Calculations on the band of the bend of OH bonded to Si (mixed with the Si-O stretch of OH bonded to Si; the higher in wavenumber of 2 such; one mode per cell) at the reacting site after the step O-SiMe3* + ZrCl4 → O-ZrCl3* + SiMe3Cl (earlier: SiMe3(NMe2) binds at O-H and loses NMe2 as HNMe2) on α-cristobalite SiO2(101) with 4.9 single silanols per nm² (1.6 nm² cell) with PBEsol (remark: not checked against measurements; the product may have lower forms; rough, from few k-points) yield an infrared intensity (per cell, summed over both in-plane directions) of 130 km/mol.